HSE06-D3(BJ) on r²SCAN+rVV10 geometries run on one O₂ molecule on free-standing monolayer h-BN with a ten-atom, two-ring pore whose 8 edge atoms are each terminated by one H, the relaxed defect's two sides differ, and one is called the upper, chemisorbed (remark: bonds of the sheet break open; the molecule pulls one of the sheet's atoms from its place; one such state, which may not be the lowest) finished: calculated Γ-point band gap (94-atom sheet supercell) = 5.46 eV